Computed values

revPBE predicts that PtAu (P-6m2) (+0.75% biaxial strain in the (0001) plane) has a lowest optical phonon at the zone centre (negative if imaginary) of 37.57 cm⁻¹.

r2SCAN+D3(BJ) predicts that trigonal Rb4GaVF12 (rubidium gallium vanadium fluoride) (No. 164) has a lowest optical phonon at the zone centre (negative if imaginary) of 54.89 cm⁻¹.

MACE-MPA-0 (machine-learned potential) predicts that Ba2CdHgTe4 (Pmn21) has a lowest optical phonon at the zone centre (negative if imaginary) of 20.92 cm⁻¹.

PBEsol gives tetragonal diplatinum silicide (No. 139) (+1% (001) biaxial strain) a lowest optical phonon at the zone centre (negative if imaginary) of 143.3 cm⁻¹.